| formula | symmetry | method | dNN(Mg–Sb) [Å] | dNN(Mg–Bi) [Å] | dNN(Rb–Bi) [Å] | dNN(Rb–Sb) [Å] |
|---|---|---|---|---|---|---|
| Rb2Mg2BiSb | P4mm | r2SCAN+rVV10 | 2.93 | 2.98 | 3.73 | 3.73 |